Calculations on an O atom (bonded to O and Si of the surface) of adsorbed atomic O on amorphous SiO2 with 4.1 F atoms/nm² (at a coverage of 0.69/nm²) with r2SCAN ΔSCF on r2SCAN+rVV10 geometries (remark: its lab check passed, but had no case like this; one small patch, and a learned potential made the glass; the surface is metastable, as it has a lower form; a bond of the surface opens; less sure, as electrons probably drifted into a level that the hole pulls down) yield an O 1s BE (vs. E_vac of the adsorbate-free surface, one-point calibration to experiment) of 539.72 eV, an O 1s binding energy shift relative to the substrate peak of 0.92 eV and an O 1s final-state shift vs. the substrate line of -0.36 eV.